DFT results

a bilayer of MoSSe (Se-Mo-S from the bottom) on MoSe2 with its upper layer shifted 5/12 of the cell's long diagonal from AbA AbA stacking (sites lettered from the bottom, anions in capitals, strained to a common lattice, AbA BcB is at 1/3) was studied in r2SCAN+rVV10 (remark: not checked against measurements), where its energy relative to AbA BcB stacking equals 7.87 meV per unit cell, its interlayer spacing d (between the facing atomic planes) equals 3.345 Å and its dipole potential step (upper vacuum relative to lower vacuum) equals -756.6 mV. A N–vacancy defect pair (N(O)–Va(O)) in beta-gallium oxide (space group C2/m) (charge -1, on the O site with 3 Ga at 1.84 to 1.94 Å and the O site with 4 Ga at 1.87 to 2.07 Å, atom: N with 4 Ga at 1.86 to 1.98 Å, part of the defect) was studied in r2SCAN ΔSCF (remark: such values missed their lab check), where its ΔEB(N 1s) relative to N_O (q = -1) equals 0.25 eV, its initial-state term of ΔEB(N 1s) (reference: N on the O site, defect charge -1) equals 0.35 eV and its final-state contribution to the N 1s core-level shift relative to N on the O site in charge state -1 equals -0.10 eV. Within rev-vdW-DF2, NH2NH on Rh(111) in the presence of preadsorbed acac (1.3 ligands/nm²) (1.57 nm² cell, acac: acetylacetonate) is found to have a net adsorbate charge (Bader partitioning of the electron density) of -0.11 e, an adsorbate-induced work function change of -0.47 eV and a highest harmonic vibrational frequency of the adsorbate of 3350 cm⁻¹. Within r2SCAN+rVV10, a polar orthorhombic Hf0.5Zr0.5O2(001) thin film (space group Pca2_1) with silicon-terminated CoSi2(001) top and bottom electrodes shorted together (t = 16 cation layers, ordered alloy, fluorite CoSi2 strain-matched to the film, abrupt monodomain model, P = 0 for cubic fluorite) (remark: this method missed its lab check; the electrode is strained by up to 5.1%; includes any change in the interface's bonding) is found to have a change in electron barrier height on polarisation reversal (pointing away from the electrode minus towards it) of 0.03 eV, a ΔφBn on switching P from pointing toward the electrode to pointing away from it, scaled to the thick-film limit of 0.03 eV and a λ_eff of 0.003 Å.